At the r2SCAN+rVV10 level, a neutral sulfur-site vacancy (site 5 of 6) in Cd₂Zn₅S₆Se in #160 (42-atom cell, chemical potentials of the pure elements) shows a formation energy of 3.69 eV.
According to DFT-r2SCAN, oxygen replacing fluorine (site 3 of 4) in SrY₂F₈ in #5 (1/24 substitution) has a net spin moment of the cell of 1 μB and a largest spin moment on one atom of 0.874 μB.
At the DFT-HSE06 level, tin replacing gallium in In₂GaP₂As in #119 (1/5 substitution) shows a calculated widest gap near the Fermi level of 0.876 eV and a calculated gap between filled and empty levels of 0.000 eV.
At the DFT-HSE06 level, a neutral V vacancy in TiVInC in P-3m1 (32-atom cell) shows a density of states within about 0.4 eV of the Fermi level of 0.272 states/eV per atom, a spin polarisation near the Fermi level of -0.07 %, a net spin moment of the cell of 2.009 μB and a largest spin moment on one atom of 0.946 μB.
At the DFT-PBEsol level, neutral interstitial argon in Zr₃S in #1 (32-atom supercell) shows a density of states within about 0.4 eV of the Fermi level of 0.776 states/eV per atom.
At the DFT-HSE06 level, the (101̄0) CaScSe₂ surface in #166 (4.5-Å-thick slab) shows a density of states within about 0.2 eV of the Fermi level of 0.434 states/eV per atom.
At the DFT-r2SCAN level, indium replacing scandium in NiAs-type scandium monotelluride (1/18 substitution) shows a substitution energy of 2.18 eV.
At the DFT-HSE06 level, a film, in (101̄0) orientation, of HfRhAs (around 11 Å in thickness, indices relative to the ordered structure's axes, outermost Hf exchanged for Cr) shows a work function of 4.41 eV.
According to DFT-PBEsol, a neutral Co vacancy (next to 11 Co and 1 Cu) in Co8Cu in I4/mmm (27-atom cell) has a density of states within about 0.4 eV of the Fermi level of 1.076 states/eV per atom, a spin polarisation near the Fermi level of -60.89 %, a net spin moment of the cell of 36.73 μB and a largest spin moment on one atom of 1.709 μB.
According to DFT-r2SCAN, a neutral iron-site vacancy in Zr₂FeAl₃ in #166 (24-atom supercell) has a largest shift of a host atom of 0.070 Å.
At the DFT (LDA) level, Y6C2N in C2/m shows a density of states within about 0.2 eV of the Fermi level of 0.914 states/eV per atom.
At the r2SCAN+SOC level, the (010) surface of Mo2C in Pnnm (13.0 Å film) (remark: doubtful: it includes the strain energy of another functional's geometry) shows a surface energy of 3.11 J/m2.
At the DFT-HSE06 level, the (111) L12 ScRh₃ surface (9.0-Å-thick slab) shows a work function of 4.02 eV.
At the DFT-HSE06 level, a neutral gallium-site vacancy (site 2 of 2) in Sc₃Ga₃Al₂N₈ in #35 (32-atom supercell) shows a calculated gap between filled and empty levels of 0.914 eV, a net spin moment of the cell of 3 μB and a largest spin moment on one atom of 0.694 μB.
According to DFT-PBEsol, the (110) chalcopyrite zinc germanium nitride surface (6.4-Å-thick slab) has an ionization energy of 5.87 eV.
At the DFT-r2SCAN level, a neutral Co-on-Li antisite in Na2LiCoH6 in P-3m1 (60-atom cell) shows a net spin moment of the cell of 2 μB and a largest spin moment on one atom of 1.599 μB.
According to DFT-r2SCAN, potassium replacing lanthanum in T′-lanthanum cuprate in #139 (1/10 substitution) has a density of states within about 0.4 eV of the Fermi level of 0.668 states/eV per atom.
At the HSE12 level, Co6ZnCd2Si3 in Cmmm shows a density of states within about 0.4 eV of the Fermi level of 0.267 states/eV per atom and an energy of mixing from Co2ZnSi and Co2CdSi in the P4/mmm structure of 17.61 meV/atom.
According to DFT-r2SCAN, the (100) surface of LiRaAgAs2 in I-4m2 (9.2 Å film) has a density of states within about 0.2 eV of the Fermi level of 0.055 states/eV per atom.
According to BEEF-vdW, the (110) surface of CuZnBi in F-43m (10.9 Å film) has a work function of 4.47 eV.
At the DFT (LDA) level, N substituting for O (next to 2 Mo) in MoO3 in Pnna (1 in 24) (remark: doubtful: it includes the strain energy of another functional's geometry) shows a substitution energy of 4.65 eV.
According to DFT-r2SCAN, the (112̄0) Cu₄Al₃ surface in #160 (5.4-Å-thick slab) has a surface energy of 1.31 J/m2.
According to rev-vdW-DF2, the (101) Sc₄Zn surface in #139 (6.4-Å-thick slab) has a work function of 3.06 eV.
At the PET-OMat-S (machine-learned potential) level, Ca₆Pt₅Ag in #65 shows a volume of 22.0 Å³/atom.
According to DFT-PBEsol, the (112̄0) Ba₂PtAl surface in #160 (4.4-Å-thick slab) has a work function of 2.52 eV.
At the rev-vdW-DF2 level, Sn₂PtS₄Se₂ in #8 (remark: doubtful) shows a hole mass (harmonic mean over directions) of 0.584 m_e.
At the DFT-r2SCAN level, the (010) ordered AlAs₀.₆Sb₀.₄ surface in #8 (8.3-Å-thick slab) shows an ionization energy of 5.37 eV.
According to r2SCAN+rVV10, the (111) Mg₆Si₂N surface in #225 (4.9-Å-thick slab) has a work function of 3.57 eV.
According to TM, a neutral rhodium-site vacancy in AgRhF₅ in #15 (28-atom supercell) has a density of states within about 0.4 eV of the Fermi level of 0.552 states/eV per atom, a spin polarisation near the Fermi level of -37.26 %, a net spin moment of the cell of 3.005 μB and a largest spin moment on one atom of 0.638 μB.
At the DFT-PBEsol level, copper replacing iron in KFeAs in #129 (1/8 substitution) shows a substitution energy of 0.05 eV.
At the DFT-PBEsol level, sulfur replacing oxygen in europium(II) molybdate in #15 (1/16 substitution) shows a lattice constant a of 7.513 Å, a lattice constant b of 11.73 Å, a lattice constant c of 5.357 Å, a mean distance from the doped site to its nearest neighbour of 2.230 Å and a change in volume per atom of 4.437 %.
According to DFT-PBEsol, Zr substituting for Ti in Ti2FePt in P4/mmm (1 in 16) has a substitution energy of 0.39 eV.